Computed values

La₆CuNi₃ [Amm2]
functional: r2SCAN
remark: doubtful: the cell and its end members may not have kept one structure
La₃Cu₂–La₃Ni₂ mixing energy (I4/mmm endmembers as reference): 3.419 meV atom⁻¹